Calculated properties

- NiAl3 [Pnma]: r2SCAN meta-GGA crystal density 4.05 g/cm^3, formation energy with respect to competing phases -12 meV/atom, cohesive energy 4.27 eV per atom, DOS at EF 0.26 per eV per atom; vs observed: density = 4 g/cm³
- MgPd2In [Fm-3m]: r2SCAN meta-GGA crystal density 8.81 g/cm^3, cohesive energy 3.78 eV per atom, DOS at EF 0.352 per eV per atom
- InCl3 [R-3c]: r²SCAN+rVV10 crystal density 3.82 g/cm^3, formation energy with respect to competing phases 59 meV/atom, cohesive energy 3.05 eV per atom; vs observed: InCl3 (C2/m): density = 3.46 g/cm³ (298 K), cohesive energy = 2.92 eV per atom (heats of formation)
- Li2BaO2 [C2/c]: r2SCAN meta-GGA crystal density 4.38 g/cm^3, cohesive energy 4.39 eV per atom
- PdP2 [Pa-3]: r2SCAN meta-GGA crystal density 5.91 g/cm^3, cohesive energy 4.06 eV per atom; vs observed: PdP2 (monoclinic, C2/c): density = 5.631 g/cm³ (single crystal, X-ray density, single-crystal X-ray diffraction)
- UNiGa5 [P4/mmm]: r2SCAN meta-GGA crystal density 8.86 g/cm^3, formation energy with respect to competing phases -17 meV/atom, cohesive energy 3.88 eV per atom, DOS at EF 0.48 per eV per atom
- hexagonal YbCu5 [P6/mmm]: r2SCAN meta-GGA crystal density 9.39 g/cm^3, formation energy with respect to competing phases -39 meV/atom, cohesive energy 3.75 eV per atom, DOS at EF 0.64 per eV per atom
- Ga2CrO6 [P-31m]: r²SCAN+rVV10 crystal density 5.72 g/cm^3, cohesive energy 4.72 eV per atom